{"compound": "Cs2GeSe3", "space_group": "No. 12", "method": "r²SCAN+rVV10", "energy above hull [meV/atom]": 0.0, "cohesive energy [eV/atom]": 3.36, "density [g/cm³]": 4.31, "experiment": "Cs2GeSe3 (monoclinic): density = 4.248 g/cm³ (calculated from X-ray cell)"}
{"compound": "AgCO2N3", "space_group": "Pbcm", "method": "r²SCAN", "electron mass (along b) [m_e]": 1.2, "electron mass (along a) [m_e]": 4.3, "electron mass (along c) [m_e]": 8.4}
{"compound": "SmPd2As2", "space_group": "No. 139", "method": "r²SCAN", "volume [Å³ per atom]": 19}
{"compound": "Sc5In", "space_group": "No. 38", "method": "r²SCAN", "electrons per atom (filled shells, Sc 3d)": 1.8, "band centre from the Fermi level (filled shells, Sc 3d) [eV]": -0.84, "electrons per atom (filled shells, In 5s)": 1.3, "band centre from the Fermi level (filled shells, In 5s) [eV]": -5.61, "electrons per atom (filled shells, In 5p)": 2.7, "band centre from the Fermi level (filled shells, In 5p) [eV]": -1.99}
{"compound": "Ba4Al3Sn", "space_group": "Pmm2", "method": "r²SCAN", "resistivity times mean free path along worst axis [×10⁻¹⁶ Ω m²]": 159, "spin polarisation of current [%]": 14}
{"compound": "WFe2Pt3", "space_group": "No. 123", "method": "r²SCAN", "bulk modulus [GPa]": 242}
{"compound": "C15H14BrMnN2O3S", "space_group": "P-1", "method": "r²SCAN+rVV10", "electron density of states mass [m_e]": 8.8, "effective density of conduction states at 300 K [per cm³]": 6.5e+20, "distance to the next conduction band [eV]": 0.09, "hole mass [m_e]": 44, "hole density of states mass [m_e]": 11, "effective density of valence states at 300 K [per cm³]": 8.7e+20}
{"compound": "ScPdGe", "space_group": "No. 187", "method": "r²SCAN", "electrons per atom (filled shells, Ge 4p)": 3.1, "band centre from the Fermi level (filled shells, Ge 4p) [eV]": -3.20}
{"compound": "Au5Ga2Sb2", "space_group": "No. 2", "method": "r²SCAN", "electrons per atom (filled shells, Au 5d)": 9.6, "band centre from the Fermi level (filled shells, Au 5d) [eV]": -4.91, "electrons per atom (filled shells, Ga 4s)": 1.5, "band centre from the Fermi level (filled shells, Ga 4s) [eV]": -6.23, "electrons per atom (filled shells, Ga 4p)": 2.1, "band centre from the Fermi level (filled shells, Ga 4p) [eV]": -4.12}
{"compound": "Cs2LiLa(BO3)2", "space_group": "No. 57", "method": "r²SCAN", "electrons per atom (filled shells, B 2p)": 1.1, "band centre from the valence band top (filled shells, B 2p) [eV]": -3.70, "electrons per atom (filled shells, O 2p)": 5.0, "band centre from the valence band top (filled shells, O 2p) [eV]": -2.13}
{"compound": "Na2PuO4", "space_group": "Pbam", "method": "r²SCAN+U", "other spins edge below the valence band top [eV]": 0.39, "other spins edge above the conduction band bottom [eV]": 0.80}
{"compound": "GdNpO4", "space_group": "P4/mmm", "method": "r²SCAN", "hole mass (in the ab plane) [m_e]": 3.8, "hole mass (along c) [m_e]": 6.8}
{"compound": "Y2PdAl6", "space_group": "No. 164", "method": "r²SCAN", "interband ε2 (3 eV)": 15, "interband ε2 (5 eV)": 7.6}
{"compound": "Ba2RuOF6", "space_group": "No. 9", "method": "r²SCAN shifted to the HSE06 gap", "remark": "The value of refractive_index_at_long_wavelengths lies beyond what a crystal can have, so it's doubtful", "onset of direct absorption at 10 per μm [eV]": 0.36, "efficiency of an ideal solar cell 0.5 μm thick by direct absorption [%]": 6.8}
{"compound": "BaLaMnO4", "space_group": "No. 62", "method": "r²SCAN+U", "gap slope with pressure [meV/GPa]": 17.7, "computed gap slope with log volume [eV]": -2.23, "computed least direct gap slope with log volume [eV]": -1.96, "log moment slope with log volume": 0.20, "hydrostatic bulk modulus [GPa]": 126}
{"compound": "LiMnFeO4", "space_group": "No. 74", "method": "r²SCAN+U", "electron density of states mass [m_e]": 1.9, "effective density of conduction states at 300 K [per cm³]": 6.5e+19, "distance to the next conduction band of its spin [eV]": 0.00, "distance to the conduction bottom of the other spin [eV]": 0.89, "hole mass [m_e]": 1.6, "hole density of states mass [m_e]": 1.2}
{"compound": "Ca2Ni5Cu5", "space_group": "Pmmm", "method": "r²SCAN", "net moment [μB per atom]": 0.0}
{"compound": "Sr4PdAg2", "space_group": "No. 12", "method": "r²SCAN", "absorption of a small sphere in water (400 to 700 nm) [μm²/μm³]": 47, "absorption of a small sphere in water (700 to 1350 nm) [μm²/μm³]": 6.9}
{"compound": "ScCrI6", "space_group": "P-31m", "method": "r²SCAN+U+rVV10", "energy above hull [meV/atom]": 40, "density [g/cm³]": 4.77, "formation energy with spin-orbit coupling [eV/atom]": -0.947}
{"compound": "Ca3ScZr2As6", "space_group": "No. 12", "method": "r²SCAN", "reflectance (450 nm) [%]": 27, "reflectance (550 nm) [%]": 42, "reflectance (633 nm) [%]": 43, "reflectance (650 nm) [%]": 43}
{"compound": "ScAl3", "space_group": "No. 194", "method": "r²SCAN", "colour CIELAB (L*)": 82, "colour CIELAB (a*)": -2, "colour CIELAB (b*)": 1, "colour CIELAB (C*)": 2}
{"compound": "Cr2Ni6Pt", "space_group": "C2/m", "method": "r²SCAN", "plasma frequency [eV]": 2.63, "rms Fermi velocity [×10⁵ m/s]": 1.65, "resistivity times mean free path [×10⁻¹⁶ Ω m²]": 13.3, "lowest plasma frequency [eV]": 2.39, "highest plasma frequency [eV]": 2.98, "resistivity times mean free path along best axis [×10⁻¹⁶ Ω m²]": 11.0}
{"compound": "PdPt3", "space_group": "No. 65", "method": "r²SCAN", "sizes of spin moments (with spin-orbit coupling, Pd) [μB]": 0.00, "sizes of spin moments (with spin-orbit coupling, Pt) [μB]": 0.00, "net spin moment (with spin-orbit coupling) [μB per formula unit]": 0.00}
{"compound": "Cs3Ni2Cl8", "space_group": "No. 5", "method": "r²SCAN+U+rVV10", "nearest neighbours (Ni–Cl) [Å]": 2.21, "nearest neighbours (Cs–Cl) [Å]": 3.42}
{"compound": "TbNi(SO4)(OH)3", "space_group": "No. 62", "method": "r²SCAN+U", "mean field temperature without 4f moments [K]": 28, "Curie Weiss temperature without 4f moments [K]": -27}
{"compound": "Ti6Sb2N", "space_group": "No. 164", "method": "r²SCAN", "interband ε2 (3 eV)": 11, "interband ε2 (5 eV)": 11}
{"compound": "Hf4Ru3Rh", "space_group": "No. 47", "method": "r²SCAN", "interband ε2 (0.5 eV)": 50, "interband ε2 (0.75 eV)": 35, "interband ε2 (1 eV)": 25, "interband ε2 (1.25 eV)": 23, "interband ε2 (1.5 eV)": 20, "interband ε2 (2 eV)": 17}
{"compound": "Ta2PtSe2S4", "space_group": "C2/m", "method": "HSE", "computed band gap with spin-orbit coupling [eV]": 0.00}
{"compound": "ZrS4Cl6", "space_group": "P-1", "method": "r²SCAN+rVV10", "volume [Å³ per atom]": 26}
{"compound": "Y2MgZn2", "space_group": "Cmmm", "method": "r²SCAN", "width of hyperbolic range [eV]": 0.00, "mean interband ε2 from 800 to 2500 nm": 27}
{"compound": "Ga5P3Se3", "space_group": "Pmm2", "method": "r²SCAN", "mean electron mass [electron masses]": 0.24}
{"compound": "GdYO3", "space_group": "No. 62", "method": "r²SCAN shifted to the HSE06 gap", "refractive index at long wavelengths": 1.97, "electronic permittivity": 3.86, "refractive index at 589 nm": 2.00, "birefringence at long wavelengths": 0.055, "birefringence at 589 nm": 0.058, "Abbe number": 46}